1. Co3In2O8 [C2/m], neutral missing cobalt atom (site 2 of 2), supercell of 26 atoms: PBEsol N(E) within ~0.4 eV of EF 0.480 states/eV per atom, spin polarization near the Fermi level -55.42 %, net spin magnetization integrated over the cell 4.998 μ_B, largest local spin magnetic moment μ_spin 0.943 μ_B
2. MgZrN2, (001) surface slab, film thickness ca. 11 Å, Miller–Bravais indices {11-20} in the hexagonal parent, Ca substitution at the outermost Mg positions: HSEsol theoretical bandgap energy 2.16 eV
3. Ag3Cu2 [P4mm], (110) surface, 4.0 Å film: r²SCAN avg. NN distance rNN 2.602 angstrom, separation of the film's two opposite outermost atomic planes 2.620 angstrom, shortest interatomic contact 2.435 angstrom
4. Ta2MoO6 [P42/mnm], (001) surface, 12.8 Å film: HSE12s+SOC (remark: doubtful: the cell isn't fully relaxed) EA 3.47 eV
5. TlFeSe2 [C2/m], (100) surface, 10.3 Å thick film: HISS (remark: not the ground state; doubtful) EA 3.83 eV
6. LaCo2Ga5 [Immm], (100) surface, 7.9 Å film: LDA E_vac − EF 4.53 eV
7. Ca2MgCu3As4 [P-4m2], Au substituting for Cu (4-fold site), 1 in 12: r²SCAN N(E) within ~0.4 eV of EF 0.131 states/eV per atom
8. PdNF [P-1], substitutional oxygen on the fluorine site, 1/12 substitution: r²SCAN substitution energy E_sub 2.05 eV
9. W2MoVS8 [Imm2], neutral S vacancy (site 2 of 4), 24-atom cell: r2SCAN+D3(BJ) N(E) within ~0.4 eV of EF 0.207 states/eV per atom
10. Na2SrCoO4 [I-4], (100) surface, 5.7 Å thick film: r2SCAN+rVV10 EA 3.78 eV
11. HfTi7Al2N6 [P3m1]: r²SCAN formation enthalpy -1.61 eV per atom
12. Pt2Pd8Bi [C2/m], (100) surface, 13.8 Å thick film: PBEsol E_vac − EF 5.22 eV
13. NbRu2Cu [P4/mmm], neutral missing ruthenium atom, supercell of 32 atoms: HSE06 N(E) within ~0.4 eV of EF 0.613 states/eV per atom
14. A-type yttrium sesquioxide [P-3m1], substitutional gadolinium on the yttrium site, 1/18 substitution: PBEsol a-axis lattice constant 3.640 angstrom, unit-cell edge length c 5.789 angstrom, mean distance between the dopant and its 7 nearest neighbours 2.380 angstrom, volumetric strain based on volume per atom 0.254 %
15. Ge3SiC [Cm], substitutional phosphorus on the carbon site (next to 3 Ge and 1 Si), 1/6 substitution: LDA N(E) within ~0.4 eV of EF 0.127 states/eV per atom
16. Rh4Co [C2/m]: PET-OMat-S (machine-learned potential) polycrystalline shear modulus in the Voigt-Reuss-Hill approximation 131.9 GPa, Young's modulus E in the Hill approximation 327.2 GPa, C11 415.1 GPa, C12 120.8 GPa, C13 100.4 GPa, C33 416.2 GPa
17. zircon-type ZrSiO4, substitutional rhodium on the silicon site, 1/6 substitution: HSE06 theoretical energy of the lowest unoccupied state relative to the highest occupied state 2.526 eV, net spin magnetization integrated over the cell 1 μ_B, largest local spin magnetic moment μ_spin 0.506 μ_B
18. TaWSe3Te [P3m1], neutral Te-on-W antisite (next to 6 Se), 36-atom cell: HSE12s (remark: doubtful: the cells may differ in a second way, such as a distortion that only some of them made, so their differences needn't come from the stated change) N(E) within ~0.4 eV of EF 0.318 states/eV per atom
19. Sc9Ni3PtAu5 [Cm], close dopant pair: MS1 (remark: doubtful: the cells may differ in a second way, such as a distortion that only some of them made, so their differences needn't come from the stated change) N(E) within ~0.4 eV of EF 0.626 states/eV per atom
20. FeCu8 [I4/mmm], (110) surface, 10.7 Å thick film: HSE12 (remark: not the ground state) N(E) within ~0.2 eV of EF 0.211 states/eV per atom, spin polarization near the Fermi level -6.71 %, largest local spin magnetic moment μ_spin 3.465 μ_B
21. TiTaRuCo [Pmmm]: r²SCAN N(E) within ~0.4 eV of EF 0.487 states/eV per atom, spin polarization near the Fermi level 46.62 %, largest local spin magnetic moment μ_spin 1.627 μ_B
22. HfTaSi2C4 [P3m1], (11-20) surface, 6.5 Å thick film: r²SCAN surface energy γ 1.76 J/m^2
23. Hf4C2SbTe [P-6m2], substitutional molybdenum on the antimony site, 1/4 substitution: rMS-RPBEl (remark: doubtful: it includes the strain energy of another functional's geometry) substitution energy E_sub 2.59 eV
24. Hf3Zr2C2N3 [C2/m], substitutional titanium on the hafnium site (next to 3 C and 3 N), 1/9 substitution: SCAN+rVV10 N(E) within ~0.4 eV of EF 0.224 states/eV per atom